Computed values

When a neutral Ga interstitial in MgAu8Ga2 (P-1) (33-atom cell) is calculated with hybrid DFT (HSE06), the density of states within about 0.4 eV of the Fermi level is 0.232 states/eV per atom.

When V substituting for Te (3-fold site) in Ga2Te5 (I4/m) (1 in 20) is calculated with hybrid DFT (HSE06), the lattice constant a is 8.012 Å, the lattice constant c is 6.873 Å, the mean distance from the doped site to its 2 nearest neighbours is 2.767 Å and the change in volume per atom is -3.473 %.

When a (110)-cut slab of HfTiMoNi (about 9 Å thick, with platinum in place of the outermost nickel) is calculated with DFT (r2SCAN), the density of states within about 0.2 eV of the Fermi level is 0.803 states/eV per atom.

We ran DFT (r2SCAN) on the neutral point defect Se_Sn (next to 2 S, 2 Se and 2 Te) in Sn2SSeTe2 (C2/m) (calculated in a cell of 36 atoms) and found that its mean outward shift of the defect site's first shell of neighbours is -0.039 Å and its largest shift of a host atom is 0.060 Å.

When aluminum-site cadmium in tetragonal PdGa$_4$Al (I4/mcm) (25% Cd doping) is calculated with WC (remark: doubtful), the density of states within about 0.4 eV of the Fermi level is 0.297 states/eV per atom.

When a neutral Se-on-Pb antisite in Li2PbGeS3Se (Cm) (32-atom cell, from the pure elements) is calculated with MACE-MPA-0 (machine-learned potential), the formation energy is 2.14 eV.

When germanium-site lead in tetragonal Au$_3$Cu$_2$Ge (P4/mmm) (substituted fraction x = 1/4) is calculated with hybrid DFT (HSE06), the substitution energy is -0.10 eV.

We ran SCAN+rVV10 on aluminum-site silicon (site 1 of 4) in trigonal SrLa$_3$Al$_8$ (P3m1) (substituted fraction x = 1/24) (remark: doubtful: it includes the strain energy of another functional's geometry) and found that its substitution energy is -0.03 eV.